Simulation summary

* trigonal Si3N4(10-10)/Bi2Te3(0001) heterojunction: r²SCAN+rVV10 with HSE06 band edges valence band discontinuity ΔE_v (positive if higher in Si3N4) -1.59 eV, conduction band discontinuity ΔE_c (positive if higher in Si3N4) 4.29 eV
* Pm-3m NiAl(110) on Pm-3m SrTiO3(110): r²SCAN+rVV10 with HSE06 band edges (remark: this method failed a lab check: a barrier's change between two metals on one substrate) Φ_Bn 0.141 eV, Φ_Bp 3.19 eV
* film of TbHg(100) on AgScO2(01-12): r²SCAN+rVV10 (remark: this method failed a lab check: work of separation) work of separation W_sep 3.61 J/m2
* RaGeS3 (P21/c), (010) face: r²SCAN+rVV10 (remark: perhaps lowered by a distortion) surface energy γ 0.50 J/m2
* interface between ZrN and GaSb(110): r²SCAN with HSE06 band edges (remark: this method failed a lab check: a barrier's change between two contacts on one III–V crystal; this method failed a lab check: a barrier's change between two nitrides or other such compounds on Si or Ge) Φ_Bn 0.594 eV, Φ_Bp -0.0561 eV
* BaCu4S3(011)/BaSnO3(110) heterojunction: r²SCAN+rVV10 with HSE06 band edges valence band discontinuity ΔE_v (positive if higher in BaCu4S3) 3.03 eV, conduction band discontinuity ΔE_c (positive if higher in BaCu4S3) 1.31 eV
* GaAs/In0.5Ga0.5As0.25P0.75, strained to GaAs (001): HSE06 + spin-orbit coupling conduction band discontinuity ΔE_c (positive if higher in In0.5Ga0.5As0.25P0.75) 0.0444 eV, valence band discontinuity ΔE_v (positive if higher in GaAs) 0.283 eV, computed E_g(GaAs) 1.30 eV, computed E_g(In0.5Ga0.5As0.25P0.75) 1.63 eV
* film of Ba2Nb5O9(001) on Au(110), coincidence cell 4: r²SCAN+rVV10 work of separation W_sep 1.58 J/m2, smallest cross-interface atomic separation 2.94 Å, contact potential difference Φ(Ba2Nb5O9) − Φ(Au) -3.23 eV